DFT results

silicon (111) surface, fully hydrogen-terminated with one H per top Si atom, after adsorbing 5.2 HF per nm², removal of one surface atom as SiF3(g), 1.15 nm² supercell by HSE06//r²SCAN+rVV10 (remark: not checked against measurements; a rebuilt layer, which a real surface needn't reach; an upper bound) => removal energy (at the easiest site found, with any ligands taken from the surface) 3.28 eV
rearranged form of amorphous InGaZnO4 with OH, after replacing 3.4 OH per nm² by Cl, removal of one surface atom as GaCl3(g), 1.16 nm² cell by RPBE//r²SCAN+rVV10 (remark: not checked against measurements; a rebuilt layer, which a real surface needn't reach; an upper bound; one patch of a glass that a learned potential made) => removal energy (at the easiest site found, with any ligands taken from the surface) 3.82 eV
Br/TiN(100) with 5.6 Br atoms nm⁻² adsorbed on the originally clean surface, removal of one surface atom as TiBr4(g), 0.71 nm² supercell by RPBE//r²SCAN+rVV10 (remark: not checked against measurements; an upper bound) => removal energy (at the easiest site found, with any ligands taken from the surface) 3.00 eV
hydroxylated bixbyite Y₂O₃ (111) surface, bridging OH density 3.1 nm⁻², following replacement of 2.1 OH nm⁻² by Cl, removal of one surface atom as YCl3(g), 1.94 nm² supercell by HSE06//r²SCAN+rVV10 (remark: not checked against measurements; an upper bound) => removal energy (at the easiest site found, with any ligands taken from the surface) 10.75 eV
rearranged form of amorphous SiO2 with OH, after adsorbing 4.1 HF per nm², removal of one surface atom as SiF4(g), 1.45 nm² cell by r²SCAN+rVV10 (remark: not checked against measurements; a rebuilt layer, which a real surface needn't reach; an upper bound; one patch of a glass that a learned potential made) => removal energy (at the easiest site found, with any ligands taken from the surface) 4.47 eV
Cl/AlN(101̄0) with 13.0 Cl atoms nm⁻² adsorbed on the originally clean surface, removal of one surface atom as AlCl3(g), 0.93 nm² supercell by r²SCAN+rVV10 (remark: not checked against measurements; a rebuilt layer, which a real surface needn't reach; an upper bound) => removal energy (at the easiest site found, with any ligands taken from the surface) 1.05 eV
initially bare Ru(0001), after adsorbing 5.3 N per nm², removal of one surface atom as Ru(g), 0.76 nm² cell by rev-vdW-DF2//r²SCAN+rVV10 (remark: not checked against measurements; an upper bound) => removal energy (at the easiest site found, with any ligands taken from the surface) 8.94 eV
restructured bare (010)-oriented beta-Ga₂O₃ surface after exchanging 2.9 × 10¹⁴ O atoms/cm² for 2 Br apiece, removal of one surface atom as GaBr3(g), 1.37 nm² supercell by r²SCAN+rVV10 (remark: not checked against measurements; a rebuilt layer, which a real surface needn't reach; an upper bound) => removal energy (at the easiest site found, with any ligands taken from the surface) 3.86 eV
restructured surface of fluorine-containing amorphous HfO₂ following exchange of 2.5 oxygen atoms per nm² for 2 F apiece, removal of one surface atom as HfF4(g), 1.20 nm² supercell by rev-vdW-DF2//r²SCAN+rVV10 (remark: not checked against measurements; a rebuilt layer, which a real surface needn't reach; an upper bound; one patch of a glass that a learned potential made; the slab may be too thin) => removal energy (at the easiest site found, with any ligands taken from the surface) 3.11 eV
nickel (100) surface, bare before adsorption, with 16.7 × 10¹⁴ N atoms/cm² adsorbed, removal of one surface atom as Ni(g), 0.96 nm² supercell by rev-vdW-DF2//r²SCAN+rVV10 (remark: not checked against measurements; a rebuilt layer, which a real surface needn't reach; an upper bound; its electronic state is in doubt) => removal energy (at the easiest site found, with any ligands taken from the surface) 6.30 eV
clean p(2×2)-reconstructed Ge(100) surface with asymmetric (buckled) dimers after uptake of 15.6 F atoms/nm², removal of one surface atom as GeF2(g), 1.28 nm² supercell by rev-vdW-DF2//r²SCAN+rVV10 (remark: not checked against measurements; a rebuilt layer, which a real surface needn't reach; an upper bound) => removal energy (at the easiest site found, with any ligands taken from the surface) 0.82 eV
initially bare Cu(110), after adsorbing 16.7 Cl per nm², removal of one surface atom as CuCl(g), 0.72 nm² cell by rev-vdW-DF2//r²SCAN+rVV10 (remark: not checked against measurements; a rebuilt layer, which a real surface needn't reach; an upper bound) => removal energy (at the easiest site found, with any ligands taken from the surface) 2.64 eV
initially bare Al(100), after adsorbing 3.1 H per nm², removal of one surface atom as AlH3(g), 1.27 nm² cell by RPBE//r²SCAN+rVV10 (remark: not checked against measurements; an upper bound) => removal energy (at the easiest site found, with any ligands taken from the surface) 1.25 eV
bare Si0.5Ge0.5(100), with buckled dimers (p(2×2)), removal of one surface atom as Si(g), 1.23 nm² supercell by r²SCAN+rVV10 (remark: not checked against measurements; an upper bound; one random arrangement of the alloy) => removal energy (at the easiest site found, with any ligands taken from the surface) 5.72 eV
initially pristine α-Al₂O₃(0001) with HBr adsorbed at 10.2 nm⁻², removal of one surface atom as AlBr3(g), 1.37 nm² supercell by rev-vdW-DF2//r²SCAN+rVV10 (remark: not checked against measurements; a rebuilt layer, which a real surface needn't reach; an upper bound) => removal energy (at the easiest site found, with any ligands taken from the surface) 0.94 eV
rearranged form of hydroxylated hexagonal La2O3(0001), with OH, after adsorbing 5.0 HCl per nm², removal of one surface atom as H2O(g), 1.20 nm² cell by r²SCAN+rVV10 (remark: not checked against measurements; a rebuilt layer, which a real surface needn't reach; an upper bound) => removal energy (at the easiest site found, with any ligands taken from the surface) 1.17 eV